compound & functional & remark & cross-layer diffusion barrier starting at the landing site [eV] \\
\hline
one V atom on free-standing graphene with a six-atom hole (one ring) whose 6 rim atoms each carry one H & HSE06+rVV10 on r2SCAN+rVV10 geometries & not checked against measurements & 1.48 \\
one Al atom on free-standing monolayer h-BN with a single B vacancy, at 2% biaxial tension & HSE06+rVV10 on r2SCAN+rVV10 geometries & not checked against measurements; the saddle is unconfirmed; leaving the opening costs more & 0.00 \\
Ni on free-standing pristine 1L 1H-MoS2 under +2% biaxial strain (tensile) & r2SCAN+rVV10 & not checked against measurements & 2.73 \\
Rh on free-standing pristine 1L 1H-MoS2 under +2% biaxial strain (tensile) & RPBE on r2SCAN+rVV10 geometries & not checked against measurements & 3.17 \\
single titanium adatom on suspended monolayer MoTe2 (1H polytype) without defects & HSE06+rVV10 on r2SCAN+rVV10 geometries & not checked against measurements; a trap on the path costs more to leave; assumes that the spin changes freely & 0.86 \\
one Pd atom on free-standing pristine monolayer 1H-WSe2, at 2% biaxial tension & r2SCAN+rVV10 & not checked against measurements & 2.87 \\
one Na atom on free-standing monolayer 1H-TaS2 with one Ta vacancy & RPBE on rev-vdW-DF2 geometries & not checked against measurements & 0.82 \\
single Re atom on freestanding 1H-TaS2 monolayer with an S divacancy formed by removing the top and bottom S atoms of one column & RPBE on rev-vdW-DF2 geometries & not checked against measurements & 2.59 \\